r2SCAN+rVV10 run on Sr2Ta2O7 [Cmcm] finished: self-trapped hole level depth = 2.30 eV, STH binding energy = 0.70 eV, O-centered hole polaron level depth = 2.30 eV
r2SCAN+rVV10 run on Td-NbIrTe4 [Pmn21] finished: bulk modulus K = 40 GPa
G0W0 with spin-orbit coupling run on Ag8Cd3ZnSi4Te8Se8 [C2] finished: calculated band gap Eg = 1.32 eV
r2SCAN meta-GGA run on Mn4Fe3Al2(100) [P-1] finished: E_surf = 2.00 J m-2
r2SCAN+U+rVV10 run on CuMn2O5 [C2/c], (10-1) surface finished: E_surf = 1.28 J m-2
band alignment in G0W0 (on r2SCAN's bands) run on scheelite SrWO4(001) [I4_1/a] finished: electron affinity χ of the lowest-energy surface from G_0W_0 = 1.80 eV
r2SCAN+rVV10 run on Cd3Te2Se [Cc], neutral point defect v_Cd finished: vacancy-induced change in total magnetic moment = 0.00 Bohr magnetons
r2SCAN+rVV10 run on HgIn4Te2Se [P2/m] finished: surface energy γ of the lowest-energy face in its most stable termination = 0.35 J m-2, Φ (lowest-energy face, lowest-energy termination) = 4.10 eV
the study of a defect (r2SCAN, against HSE06's band edges) run on MgB9N [R-3m], point defect O_i finished: defect formation energy for a midgap Fermi level, minimized over the allowed atomic chemical potentials = 3.04 eV, energy to form the interstitial from its elemental reservoir at a mid-gap Fermi level = -1.65 eV
r2SCAN+rVV10 run on Hg2MnBr6 [P-31m] finished: crystallographic density Dx = 6.06 g/cm^3, energy relative to the most stable decomposition products = 19 meV/atom, atomisation energy per atom = 2.29 eV per atom
r2SCAN meta-GGA run on Ba2Rh2Sn [C2/c], (11-1) surface finished: E_surf = 0.56 J m-2
r2SCAN+rVV10 run on Ba3Pt2Bi3 [Cmcm], point defect H_i finished: single-atom hydrogen binding energy in the host = 0.50 eV, effective volume of one added hydrogen atom = 5.5 Å^3, change in total cell magnetisation on addition of one hydrogen atom = 0.00 Bohr magnetons